Simulation summary

| Compound | Space group | Case | Theory | Result |
|---|---|---|---|---|
| TiNiSi2 | P4/mmm | +3% uniaxial strain along [001] | WC | density of states within about 0.2 eV of the Fermi level 0.503 states/eV per atom |
| NbMo4 | R-3m | - | PBEsol | density of states within about 0.2 eV of the Fermi level 0.842 states/eV per atom |
| CuNiSeTe | R3m | at 4 GPa | PBE | density of states within about 0.2 eV of the Fermi level 0.589 states/eV per atom; mean Fermi velocity 5.642 10⁵ m/s |
| Ru3CoAl6 | P3m1 | - | PBE | density of states within about 0.2 eV of the Fermi level 0.506 states/eV per atom |
| Ti<sub>2</sub>HgN<sub>2</sub> | No. 99 | - | PBEsol | density of states within about 0.2 eV of the Fermi level 0.467 states/eV per atom |
| Ag<sub>2</sub>SeP | No. 166 | under 2.5 GPa | PBEsol | density of states within about 0.2 eV of the Fermi level 0.487 states/eV per atom; mean Fermi velocity 7.423 10⁵ m/s |
| La | Im-3m | - | PBEsol | density of states within about 0.2 eV of the Fermi level 2.768 states/eV per atom; mean Fermi velocity 3.151 10⁵ m/s |
| RuHfSr2O6 | I4/m | - | PBEsol | density of states within about 0.2 eV of the Fermi level 0.278 states/eV per atom; spin polarisation near the Fermi level -96.76 %; largest spin moment on one atom 1.059 μB |
| VNiSi | No. 216 | - | r²SCAN | density of states within about 0.2 eV of the Fermi level 1.111 states/eV per atom; spin polarisation near the Fermi level 96.13 %; largest spin moment on one atom 0.954 μB |
| Ta2NbWRu4 | P4mm | at 8 gigapascals | PBEsol | density of states within about 0.2 eV of the Fermi level 0.936 states/eV per atom |
| γ-TiCu | - | -2% uniaxial strain parallel to [001] | LDA (VWN) | density of states within about 0.2 eV of the Fermi level 0.612 states/eV per atom; mean Fermi velocity 3.634 10⁵ m/s |
| TiW2 | I4/mmm | - | revPBE | density of states within about 0.2 eV of the Fermi level 0.998 states/eV per atom; mean Fermi velocity 4.127 10⁵ m/s |